Sc2NbVO7 (space group Cm) by PBEsol (remark: doubtful) -> hole mass (harmonic mean over directions) 2.095 m_e